Q: What does DFT (PBEsol) give for cubic perovskite AlLaO₃ (biaxial ε_∥ = -0.8%, (001) plane)?
A: The electron effective mass is 0.51 m_e.

Task: estimate the PBE+D3(BJ) result for LiAsNF (space group R3m, #160).
Answer: electron effective mass 0.63 m_e

Task: estimate the PBE+D3(BJ) result for ZrHf₃S₆Se₂ (space group Pm, #6) (+4.5% equibiaxial strain in (001), other strain components zero).
Answer: electron effective mass 0.66 m_e

Task: estimate the DFT (PBEsol) result for Ga₄InAlP₄As₂ (space group Cm, #8).
Answer: electron effective mass 0.09 m_e

Task: estimate the PBEsol+SOC result for the calcium cadmium zinc oxide CaCdZn₂O₄ (space group Amm2, #38) (+3% equibiaxial strain in (010), other strain components zero).
Answer: electron effective mass 0.19 m_e

Q: What does revPBE+D3 give for wurtzite AlN (space group P63mc) (-3% uniaxial strain along [11-20])?
A: The electron effective mass is 0.31 m_e.

Q: What does DFT (r2SCAN) give for LiH2OCl (space group Cmcm) (-0.75% biaxial strain in the (100) plane)?
A: The electron effective mass is 0.47 m_e.

Q: What does DFT (PBEsol) give for Ge₂SnN₄ (space group R3m, #160)?
A: The electron effective mass is 0.12 m_e.

Task: estimate the GLLB-SC result for MoWS₂Se₂ (space group P3m1, #156) (+1% equibiaxial strain in (0001), other strain components zero) (remark: doubtful: the k-points may have missed a band edge, or a crossing of bands).
Answer: electron effective mass 0.57 m_e

Task: estimate the DFT (PBE) result for Na₄K₄SiGe₃As₈ (space group C2, #5) (biaxial ε_∥ = -3.6%, (001) plane).
Answer: electron effective mass 1.06 m_e

Q: What does DFT (PBEsol) give for the hafnium zirconium titanium oxide HfZrTi₂O₈ (space group Pmm2, #25) (+4.5% shear deformation between [001] and [010])?
A: The electron effective mass is 0.74 m_e.

Task: estimate the DFT (PBEsol) result for the magnesium zinc tin oxide MgZnSn₂O₆ (space group Pm, #6) (+1% uniaxial strain parallel to [010]).
Answer: electron effective mass 0.15 m_e

Q: What does DFT (PBE) give for In₂SiGeO₇ (space group Cm, #8) (-0.8% uniaxial strain parallel to [001])?
A: The electron effective mass is 0.30 m_e.

Q: What does DFT-LDA give for the cadmium gallium tin oxide Cd₃Ga₂SnO₈ (space group Cm, #8) (biaxial ε_∥ = +1.2%, (001) plane)?
A: The electron effective mass is 0.16 m_e.

Q: What does DFT (r2SCAN) give for MgBi2SnO6 (space group Cm)?
A: The electron effective mass is 0.63 m_e.

Task: estimate the rev-vdW-DF2 result for Ga₄TeSe₂S (space group Cm, #8) (biaxial ε_∥ = +2.4%, (001) plane).
Answer: electron effective mass 0.19 m_e